W₂Al₃Ge (space group P1) by r²SCAN => net magnetization 0.00 Bohr magnetons per atom
LiMnW₂O₈ (space group C2/c) by r²SCAN+U => net magnetization 0.33 Bohr magnetons per atom
GaVO₃ (space group P6₃/mmc) by r²SCAN+U (remark: the magnetic order is undecided) => net magnetization 0.40 Bohr magnetons per atom
CBrF₃ (space group Cmc2₁) by r²SCAN+rVV10 => net magnetization 0.00 Bohr magnetons per atom
Ta₃Se₂ (space group I4/mmm) by vdW-DF-cx => net magnetization 0.00 Bohr magnetons per atom
TaTeS (space group P2₁/m) by vdW-DF3-opt2 => net magnetization 0.00 Bohr magnetons per atom
Ga₅P₃Te₃ (space group Pc) by r²SCAN+rVV10 => net magnetization 0.00 Bohr magnetons per atom
Mg₃FeAl₉Si₅ (space group P-62m) by r²SCAN => net magnetization 0.00 Bohr magnetons per atom
(SF₃)(BF₄) (space group Pnma) by r²SCAN+rVV10 => net magnetization 0.00 Bohr magnetons per atom
AcNbO4 (space group I41/a) by r²SCAN => net magnetization 0.00 Bohr magnetons per atom
Ca₁₆HfZr₁₅O₄₈ (space group P-1) by r²SCAN0 => net magnetization 0.00 Bohr magnetons per atom
TlHf4S8 (space group R-3m) by r²SCAN+rVV10 => net magnetization 0.00 Bohr magnetons per atom